Task: estimate the r2SCAN shifted to the HSE06 gap result for Ba$_4$ScWReO$_{12}$ (R3m, rhombohedral).
Answer: ordinary refractive index at 589 nm 2.29 and n$_c$(589 nm) 2.24

Q: What does r2SCAN shifted to the HSE06 gap give for CeCuS$_2$ (P2$_1$/c, monoclinic)?
A: The refractive index nearly perpendicular to (100) at a wavelength of 589 nm is 2.99, the refractive index n$_b$ at 589 nm is 3.02 and the refractive index at 3° from [001] at a wavelength of 589 nm is 3.38.

Q: What does r2SCAN shifted to the HSE06 gap give for Cs$_3$Ca(AsO$_4$)$_2$ (C2/m, monoclinic)?
A: The refractive index at 589 nm in a direction 43° from the a axis is 0.47, the refractive index n$_b$ at 589 nm is 1.68 and the refractive index at 35° from [001] at a wavelength of 589 nm is 1.74.

Task: estimate the r2SCAN+rVV10 shifted to the HSE06 gap result for YTbRb₂S₄ (P2/m, monoclinic).
Answer: refractive index n for 589 nm light polarised normal to (001) 2.17, n (E ∥ a, λ = 589 nm) 2.28 and refractive index n$_b$ at 589 nm 2.28

Task: estimate the r2SCAN+rVV10 shifted to the HSE06 gap result for Na2PbUSe4 (P2/m).
Answer: refractive index nearly perpendicular to (100) at a wavelength of 589 nm 2.52, refractive index at 5° from [001] at a wavelength of 589 nm 2.83 and refractive index n$_b$ at 589 nm 2.92

Q: What does r2SCAN+rVV10 shifted to the HSE06 gap give for NaTlBeCl$_4$ (P2$_1$/m, monoclinic)?
A: The refractive index at 589 nm in a direction 8° from the a axis is 1.81, the refractive index n$_b$ at 589 nm is 1.83 and the refractive index n for 589 nm light polarised almost normal to the a–b plane is 1.86.

Q: What does r2SCAN+rVV10 shifted to the HSE06 gap give for C12H14CaN4O8 (C2/c)?
A: The refractive index at 589 nm in a direction 45° from the a axis is 1.63, the refractive index n$_b$ at 589 nm is 1.66 and the refractive index at 22° from [001] at a wavelength of 589 nm is 1.82.

Q: What does r2SCAN+rVV10 shifted to the HSE06 gap give for K2YbCdAs2 (P-4m2)?
A: The ordinary refractive index at 589 nm is 2.59 and the n$_c$(589 nm) is 2.52.

Q: What does r2SCAN shifted to the HSE06 gap give for Rb$_3$LiCr$_2$O$_8$ (P$\bar{3}$m1, trigonal)?
A: The ordinary refractive index at 589 nm is 1.92 and the n$_c$(589 nm) is 1.95.

Q: What does r2SCAN+rVV10 shifted to the HSE06 gap give for TmBiCl$_6$ (C2, monoclinic)?
A: The refractive index n for 589 nm light polarised normal to (001) is 1.92, the n (E ∥ a, λ = 589 nm) is 1.98 and the refractive index n$_b$ at 589 nm is 1.99.

Q: What does r2SCAN shifted to the HSE06 gap give for CsIF$_4$ (I4/mcm, tetragonal)?
A: The ordinary refractive index at 589 nm is 1.55 and the n$_c$(589 nm) is 1.67.

Q: What does r2SCAN shifted to the HSE06 gap give for Rb$_3$BiV$_2$O$_8$ (P$\bar{3}$m1, trigonal)?
A: The ordinary refractive index at 589 nm is 2.00 and the n$_c$(589 nm) is 2.02.

Q: What does r2SCAN+rVV10 shifted to the HSE06 gap give for Cs2PaI4Br2 (C2/m)?
A: The refractive index at 45° from [001] at a wavelength of 589 nm is 1.84, the refractive index at 589 nm in a direction 40° from the a axis is 1.88 and the refractive index n$_b$ at 589 nm is 1.89.

Q: What does r2SCAN+rVV10 shifted to the HSE06 gap give for C$_4$H$_5$N$_3$ (Cmc2$_1$, orthorhombic)?
A: The n (E ∥ a, λ = 589 nm) is 1.59, the refractive index n$_b$ at 589 nm is 1.74 and the n$_c$(589 nm) is 1.70.

Task: estimate the r2SCAN shifted to the HSE06 gap result for SrBOF3 (P21/c).
Answer: refractive index n$_b$ at 589 nm 1.51, refractive index at 589 nm in a direction 3° from the a axis 1.52 and refractive index n for 589 nm light polarised almost normal to the a–b plane 1.52

Q: What does r2SCAN+U shifted to the HSE06 gap give for CoTiF6 (R-3)?
A: The ordinary refractive index at 589 nm is 1.64 and the n$_c$(589 nm) is 1.65.